First-principles data

When zinc-blende Si0.5Ge0.5 is calculated with DFT (LDA), the maximum zone-centre phonon frequency ω_max of the modelled cell is 416.6 cm^-1 and the mixing energy relative to Si and Ge in the Fd-3m structure is 15.24 meV/atom. We ran MACE-MPA-0 (machine-learned potential) on zinc-blende aluminium arsenide and found that its maximum zone-centre phonon frequency ω_max of the modelled cell is 329.9 cm^-1. We ran DFT-PBEsol on hexagonal YInH6O6 [P-6] and found that its maximum zone-centre phonon frequency ω_max of the modelled cell is 3637 cm^-1. When rhombohedral ordered AlP0.5Sb0.5 [R3m] is calculated with DFT (r2SCAN), the maximum zone-centre phonon frequency ω_max of the modelled cell is 418.1 cm^-1. When CuAu-I Ga0.5Al0.5As is calculated with DFT (r2SCAN), the maximum zone-centre phonon frequency ω_max of the modelled cell is 374.6 cm^-1. When orthorhombic ordered Hf0.125Zr0.125Ti0.75O2 [Pmmm] is calculated with MACE-MPA-0 (machine-learned potential), the maximum zone-centre phonon frequency ω_max of the modelled cell is 762.2 cm^-1. When tetragonal CaMgF4 [I4_1md] is calculated with DFT-PBE, the maximum zone-centre phonon frequency ω_max of the modelled cell is 477.1 cm^-1 and the alloy formation enthalpy from the P42/mnm parent compounds MgF2 and CaF2 is 32.11 meV/atom. We ran DFT-PBEsol on ScIn2AlN4 [Pmmm] and found that its maximum zone-centre phonon frequency ω_max of the modelled cell is 624.8 cm^-1. When In2Al3B3N8 [Pm] is calculated with DFT-PBEsol, the maximum zone-centre phonon frequency ω_max of the modelled cell is 1095 cm^-1 and the harmonic mean of the directional hole effective masses is 0.605 m_e. When hexagonal AgBiBa6N2 [P-6m2] is calculated with WC, the maximum zone-centre phonon frequency ω_max of the modelled cell is 440.3 cm^-1. When SiGe3 [P-4m2] is calculated with DFT-PBE, the maximum zone-centre phonon frequency ω_max of the modelled cell is 382.6 cm^-1 and the mixing energy relative to Si and Ge in the Fd-3m structure is 17.05 meV/atom. When Pd6ZnHg [P-6m2] is calculated with DFT (LDA), the maximum zone-centre phonon frequency ω_max of the modelled cell is 226.3 cm^-1 and the alloy formation enthalpy from the P63/mmc parent compounds Pd3Zn and Pd3Hg is 19.56 meV/atom. When Cs3Sr2PbCl9 [P-3m1] is calculated with DFT-PBEsol, the maximum zone-centre phonon frequency ω_max of the modelled cell is 271.3 cm^-1. When a sheet of ordered In0.75Ga0.25S is calculated with DFT-PBEsol, the maximum zone-centre phonon frequency ω_max of the modelled cell is 328.1 cm^-1 and the ΔE_mix vs. isostructural 2D GaS and 2D InS is 15.83 meV/atom. We ran DFT-PBEsol on orthorhombic Mg3STe2 [Immm] and found that its maximum zone-centre phonon frequency ω_max of the modelled cell is 308.8 cm^-1. When monoclinic HfTiVMoO8 [P2] is calculated with MACE-MPA-0 (machine-learned potential), the maximum zone-centre phonon frequency ω_max of the modelled cell is 701.0 cm^-1. We ran SevenNet-l3i5+D3(BJ) (machine-learned potential) on orthorhombic Ti2GeO6 [C222] and found that its maximum zone-centre phonon frequency ω_max of the modelled cell is 982.8 cm^-1. We ran GFN1-xTB (tight binding) on alpha-germanium and found that its maximum zone-centre phonon frequency ω_max of the modelled cell is 227.2 cm^-1. We ran DFT (LDA) on rock-salt MgSe [Fm-3m] (remark: doubtful) and found that its maximum zone-centre phonon frequency ω_max of the modelled cell is 221.8 cm^-1. We ran DFT-PBE on monoclinic In2HfSiO7 [Cm] and found that its maximum zone-centre phonon frequency ω_max of the modelled cell is 996.4 cm^-1 and its alloy formation enthalpy from the C2/m parent compounds In2Hf2O7 and In2Si2O7 is 0.823 meV/atom. We ran vdW-DF-cx on cubic ordered Mg0.75Zn0.25O [Pm-3m] and found that its maximum zone-centre phonon frequency ω_max of the modelled cell is 507.9 cm^-1 and its alloy formation enthalpy from the Fm-3m parent compounds MgO and ZnO is -9.011 meV/atom. We ran PBE+D3(BJ) on tetragonal ordered CdTe0.5S0.5 [P-4m2] and found that its maximum zone-centre phonon frequency ω_max of the modelled cell is 254.4 cm^-1 and its alloy formation enthalpy from the F-43m parent compounds CdTe and CdS is 34.78 meV/atom. When orthorhombic AgBiTeCl2 [Cmcm] is calculated with SevenNet-l3i5+D3(BJ) (machine-learned potential), the maximum zone-centre phonon frequency ω_max of the modelled cell is 222.8 cm^-1. We ran PBE+D3(BJ) on tetragonal In2PN [P-4m2] and found that its maximum zone-centre phonon frequency ω_max of the modelled cell is 453.5 cm^-1 and its alloy formation enthalpy from the F-43m parent compounds InP and InN is 135.5 meV/atom. We ran DFT (LDA) on AlN [Fm-3m] and found that its maximum zone-centre phonon frequency ω_max of the modelled cell is 731.1 cm^-1. We ran DFT-PBE on zinc-blende aluminum monophosphide and found that its maximum zone-centre phonon frequency ω_max of the modelled cell is 426.5 cm^-1. We ran DFT-PBE on CuAu-I-type GaSb0.5As0.5 and found that its maximum zone-centre phonon frequency ω_max of the modelled cell is 220.0 cm^-1. We ran DFT-PBEsol on rhombohedral ordered In0.5Al0.5GaO3 [R3] and found that its maximum zone-centre phonon frequency ω_max of the modelled cell is 662.4 cm^-1 and its alloy formation enthalpy from the R3 parent compounds InAl3O6 and InGa3O6 is 1.934 meV/atom. We ran DFT (LDA) on orthorhombic elemental silicon (Si) [Cmcm] and found that its maximum zone-centre phonon frequency ω_max of the modelled cell is 514.5 cm^-1. We ran PET-MAD-S 1.6 (machine-learned potential) on orthorhombic ordered In0.5Ga0.5As0.5Sb0.5 [Pmm2] and found that its maximum zone-centre phonon frequency ω_max of the modelled cell is 226.4 cm^-1 and its alloy formation enthalpy from the P-4m2 parent compounds In2AsSb and Ga2AsSb is 18.82 meV/atom. We ran DFT-PBEsol on orthorhombic ordered In0.5Ga0.5P0.5As0.5 [Pmc2_1] and found that its maximum zone-centre phonon frequency ω_max of the modelled cell is 354.9 cm^-1. When monoclinic ordered In0.5Al0.5Se [Cm] is calculated with PBE+D3(BJ), the maximum zone-centre phonon frequency ω_max of the modelled cell is 387.8 cm^-1.